DFT results

In experiments on HgSe (F-43m), the band gap is 0.0 eV (zero-gap material). r2SCAN+rVV10 gives orthorhombic HgSe (#59) a calculated energy gap including spin-orbit interaction of 0.00 eV.

DFT-r2SCAN predicts that monoclinic Pd3Au8 (#12) has a calculated energy gap including spin-orbit interaction of 0.00 eV.

DFT-r2SCAN gives monoclinic SrNi2Bi2 (#11) a calculated energy gap including spin-orbit interaction of 0.00 eV.

r2SCAN+rVV10 predicts that triclinic BaCa3Pt (#2) has a calculated energy gap including spin-orbit interaction of 0.00 eV.

DFT-r2SCAN predicts that Li4Au2InAl (P-4m2) has a calculated energy gap including spin-orbit interaction of 0.00 eV.

DFT-r2SCAN gives monoclinic Sr8PtAu2 (#12) a calculated energy gap including spin-orbit interaction of 0.00 eV.

DFT-HSE06 predicts that orthorhombic HfSbTe (#71) has a calculated energy gap including spin-orbit interaction of 0.00 eV.

r2SCAN+rVV10 gives rhombohedral GaSn2Bi (#160) a calculated energy gap including spin-orbit interaction of 0.00 eV.

DFT-r2SCAN gives hexagonal ZrTa6Sn6 (#191) a calculated energy gap including spin-orbit interaction of 0.00 eV.

DFT-r2SCAN predicts that tetragonal RaRu2As2 (#139) has a calculated energy gap including spin-orbit interaction of 0.00 eV.

DFT-r2SCAN predicts that monoclinic PdAg6Au2 (#12) has a calculated energy gap including spin-orbit interaction of 0.00 eV.

DFT-r2SCAN gives cubic Ba2Au6GaSi (#225) a calculated energy gap including spin-orbit interaction of 0.00 eV.

DFT-r2SCAN predicts that orthorhombic Sr3In8Sn3 (#71) has a calculated energy gap including spin-orbit interaction of 0.00 eV.

DFT-r2SCAN gives cubic TaV4Mo (#216) a calculated energy gap including spin-orbit interaction of 0.00 eV.

DFT-HSE06 predicts that monoclinic TaSbS4 (#10) has a calculated energy gap including spin-orbit interaction of 0.00 eV.

DFT-r2SCAN predicts that tetragonal CaHfTaIr2 (#119) has a calculated energy gap including spin-orbit interaction of 0.00 eV.